Computed values

| Crystal | Symmetry | Method | Intrinsic resistivity at 300 K [μΩ·cm] |
|---|---|---|---|
| RaSn3 | P6_3/mmc | r2SCAN | 51.6 |